Formula, Space group, System, Functional, Result
Pb2HfTiO6, P4/mmm, -, PBEsol, formation energy -2.51 eV per atom
(110)-oriented cubic lanthanum oxyfluoride surface, F4̄3m, film thickness 10.2 Å, SevenNet-0+D3(BJ) (machine-learned potential), surface energy 0.91 J/m²